r2SCAN + Landauer transport gives the Σ5 (001) twist grain boundary in C11b WSi2 (remark: this method missed its lab check on pure metals' clean boundaries; a lower structure may exist; sensitive to the cell, as the crystal has few channels; may not be converged) a RA product of 18.6 fΩ m², an average electron reflection coefficient of 71.5 % and an areal Landauer conductance of 0.03842 ×10¹⁵ S/m².
LAK + Landauer transport predicts that the Σ9 (7 7 10)/(-1 -1 14)[1-10] asymmetric tilt grain boundary in bcc Mo (remark: the same calculation in r2SCAN missed its lab check) has a RA product of 1.25 fΩ m², an average electron reflection coefficient, incident from the (7 7 10) grain of 58.9 %, an average electron reflection coefficient, incident from the (-1 -1 14) grain of 60.1 % and an areal Landauer conductance of 0.4764 ×10¹⁵ S/m².